DFT results

Within RPBE//rev-vdW-DF2, the reaction C6H6* → cyclo[CCHCHCHCHCH]* + H* on Ru(0001) (remark: not checked against measurements) is found to have a reaction energy (each species adsorbed separately) of 0.34 eV.

Within r²SCAN+rVV10//rev-vdW-DF2, MoF2* → MoF* + F* on Mo(110) already carrying 8.0 × 10¹⁴ N adatoms/cm² (1.12 nm² cell) (remark: this method puts whole depositions too far uphill; the surface itself rearranges) is found to have a reaction energy (each species adsorbed separately) of -0.01 eV.